DFT results

orthorhombic nickel monosilicide (NiSi) (space group Pnma, No. 62), vacancy-mediated Cu diffusion, substitutional on the Ni site, paired with a Ni vacancy, b < a < c setting by r2SCAN (remark: not checked against measurements) => solute-vacancy binding energy (positive if they attract) 0.12 eV
NiAl (space group Pm-3m), W migration by the vacancy mechanism, on Al's site, paired with a vacancy of Al by PBEsol on r²SCAN geometries (remark: not checked against measurements) => solute-vacancy binding energy (positive if they attract) 0.36 eV